Calculated properties

Q: What does r2SCAN molecular dynamics give for a recoiling Si atom in Si in Fd-3m (bonded to 4 Si, 144-atom cell at 0 K, kicked along [1 -0.62 0.12], 43° from pointing at a bonded neighbour, on a line that passes 1.0 Å from the Si atom 3.7 Å ahead)?
A: The maximum excursion d$_{max}$ of the primary knock-on atom (PKA) following a recoil of 17.2 eV is 4.88 Å.

Task: estimate the PBE0-D3(BJ)//ωB97X-D3(BJ) result for gaseous Fe(CO)(NO)⁺ (triplet, cation of: carbonyl(nitrosyl)iron) (remark: a ground state's spin is unsure).
Answer: electronic energy of the quintet relative to the triplet 0.32 eV